Within r2SCAN, DyIrIn (space group P-62m) is found to have a crystal density of 12.32 g/cm³, an energy relative to competing phases of -12 meV atom⁻¹ and a DOS at the Fermi level of 0.60 per eV per atom.
Within r2SCAN, Ti8O13 (space group R-3) is found to have a crystal density of 4.08 g/cm³, an energy relative to competing phases of 29 meV atom⁻¹ and an E_coh of 6.73 eV/atom.
Within r2SCAN, Sc3InN2 (space group P63/mmc) is found to have a crystal density of 5.07 g/cm³, an energy relative to competing phases of 5 meV atom⁻¹, an E_coh of 5.64 eV/atom and a DOS at the Fermi level of 0.34 per eV per atom.
Na2AgIn3 (space group Fmm2) (no spin) was studied in r2SCAN+rVV10, where its crystal density equals 5.81 g/cm³, its E_coh equals 2.38 eV/atom and its DOS at the Fermi level equals 0.343 per eV per atom.
Within r2SCAN, Fe3Al8 (space group C2/c) is found to have a crystal density of 4.27 g/cm³, an energy relative to competing phases of 10 meV atom⁻¹, an E_coh of 4.11 eV/atom and a DOS at the Fermi level of 0.25 per eV per atom.
Dy3Hg5In (space group P63/mcm) was studied in r2SCAN, where its crystal density equals 12.40 g/cm³, its energy relative to competing phases equals 4 meV atom⁻¹ and its DOS at the Fermi level equals 0.48 per eV per atom.
ThCu3 (space group Pmmn) was studied in r2SCAN, where its crystal density equals 10.07 g/cm³, its energy relative to competing phases equals 59 meV atom⁻¹, its E_coh equals 4.51 eV/atom and its DOS at the Fermi level equals 0.79 per eV per atom.
YAgSn (space group P6_3mc) was studied in r2SCAN, where its crystal density equals 7.34 g/cm³, its energy relative to competing phases equals -80 meV atom⁻¹, its E_coh equals 4.08 eV/atom and its DOS at the Fermi level equals 0.12 per eV per atom.
AgTe5 (space group Cmcm) was studied in r2SCAN+rVV10, where its crystal density equals 7.00 g/cm³, its energy relative to competing phases equals 21 meV atom⁻¹, its E_coh equals 2.59 eV/atom and its DOS at the Fermi level equals 0.53 per eV per atom.
(SF6)(SeF6)11 (space group P-3) was studied in optB86b-vdW, where its crystal density equals 3.24 g/cm³ and its energy relative to competing phases equals 1 meV atom⁻¹.
Within r2SCAN, La2HfO5 (space group Pnma) is found to have a crystal density of 6.79 g/cm³, an energy relative to competing phases of 30 meV atom⁻¹ and an E_coh of 7.32 eV/atom.
Within r2SCAN+rVV10, SmAuSb2 (space group P4/nmm) is found to have a crystal density of 10.02 g/cm³, an energy relative to competing phases of 41 meV atom⁻¹ and a DOS at the Fermi level of 0.30 per eV per atom.
ErCu6Al6 (space group Immm) was studied in r2SCAN, where its crystal density equals 6.41 g/cm³, its energy relative to competing phases equals -27 meV atom⁻¹ and its DOS at the Fermi level equals 0.23 per eV per atom.
Within r2SCAN, FeIn17Mo3O36 (space group P1) is found to have a crystal density of 6.84 g/cm³, an energy relative to competing phases of 39 meV atom⁻¹ and an E_coh of 4.75 eV/atom.
CuIn2PSe2 (space group I-4m2) was studied in r2SCAN+rVV10, where its crystal density equals 5.41 g/cm³, its energy relative to competing phases equals 12 meV atom⁻¹ and its E_coh equals 3.53 eV/atom.
Ba4Pd (space group P2/m) was studied in r2SCAN, where its crystal density equals 3.98 g/cm³, its energy relative to competing phases equals -13 meV atom⁻¹, its E_coh equals 2.75 eV/atom and its DOS at the Fermi level equals 0.47 per eV per atom.
SbPO2F6 (space group P-1) was studied in r2SCAN+rVV10, where its crystal density equals 3.65 g/cm³, its energy relative to competing phases equals -27 meV atom⁻¹ and its E_coh equals 4.24 eV/atom.
AgAuSe4 (space group P2_1/m) was studied in r2SCAN, where its crystal density equals 7.07 g/cm³, its energy relative to competing phases equals -15 meV atom⁻¹ and its E_coh equals 2.84 eV/atom.
Ag2CdSiTeSe3 (space group Cm) was studied in r2SCAN+rVV10, where its crystal density equals 5.64 g/cm³, its energy relative to competing phases equals 62 meV atom⁻¹ and its E_coh equals 3.23 eV/atom.
Within r2SCAN, Sc5As2Se (space group Pnma) is found to have a crystal density of 4.80 g/cm³, an energy relative to competing phases of 32 meV atom⁻¹, an E_coh of 4.82 eV/atom and a DOS at the Fermi level of 0.65 per eV per atom.
Ta7S12 (space group C2/m) was studied in r2SCAN+rVV10, where its crystal density equals 7.79 g/cm³, its energy relative to competing phases equals 17 meV atom⁻¹, its E_coh equals 6.21 eV/atom and its DOS at the Fermi level equals 0.39 per eV per atom.
Within r2SCAN, Ba4H6O (space group P4_2/nmc) is found to have a crystal density of 3.81 g/cm³, an energy relative to competing phases of 38 meV atom⁻¹ and an E_coh of 3.25 eV/atom.
Within optB86b-vdW, ZrNF (space group P2_1/m) is found to have a crystal density of 5.40 g/cm³ and an energy relative to competing phases of 21 meV atom⁻¹.
Within rev-vdW-DF2, Bi2Al2Te5 (space group P-3m1) is found to have a crystal density of 6.87 g/cm³, an energy relative to competing phases of 118 meV atom⁻¹ and a DOS at the Fermi level of 0.44 per eV per atom.
Zn3BeS4 (space group I-42m) was studied in r2SCAN, where its crystal density equals 3.80 g/cm³, its energy relative to competing phases equals 11 meV atom⁻¹ and its E_coh equals 3.52 eV/atom.
TiIrSi (space group Pnma) was studied in r2SCAN, where its crystal density equals 10.27 g/cm³, its energy relative to competing phases equals -134 meV atom⁻¹, its E_coh equals 6.56 eV/atom and its DOS at the Fermi level equals 0.75 per eV per atom.
Ba2Ni5Ge4 (space group C2/m) was studied in r2SCAN, where its crystal density equals 6.78 g/cm³, its energy relative to competing phases equals 1 meV atom⁻¹, its E_coh equals 4.36 eV/atom and its DOS at the Fermi level equals 0.61 per eV per atom.
Within r2SCAN, PtSi29N40 (space group P1) is found to have a crystal density of 3.56 g/cm³, an energy relative to competing phases of 83 meV atom⁻¹ and an E_coh of 5.91 eV/atom.
La2MgAl7 (space group P-4m2) was studied in r2SCAN+rVV10, where its crystal density equals 3.76 g/cm³, its energy relative to competing phases equals 20 meV atom⁻¹, its E_coh equals 4.01 eV/atom and its DOS at the Fermi level equals 0.57 per eV per atom.
half-Heusler YbPtSb was studied in r2SCAN+rVV10, where its crystal density equals 11.65 g/cm³, its energy relative to competing phases equals 21 meV atom⁻¹ and its E_coh equals 4.86 eV/atom.
Within r2SCAN, Sn5(AsO4)3F (space group P6_3/m) is found to have a crystal density of 5.15 g/cm³, an energy relative to competing phases of 308 meV atom⁻¹ and an E_coh of 4.23 eV/atom.
Within r2SCAN, Ti2TaSi6 (space group C222) is found to have a crystal density of 5.82 g/cm³, an energy relative to competing phases of 10 meV atom⁻¹, an E_coh of 5.55 eV/atom and a DOS at the Fermi level of 0.27 per eV per atom.